Calculated properties

gas-phase dissociative electron attachment e⁻ + toluene → CH2Ph + H⁻
functional: ωB97M-V//ωB97X-D3(BJ)
remark: not checked against measurements
thermochemical threshold energy at 0 K: 3.07 eV

the gas-phase dissociative ionization e⁻ + GaBr3(CO) → GaBr2(CO) + Br⁺ + 2 e⁻
functional: r2SCAN-D4//ωB97X-D3(BJ)
remark: not checked against measurements
thermochemical threshold energy at 0 K: 15.43 eV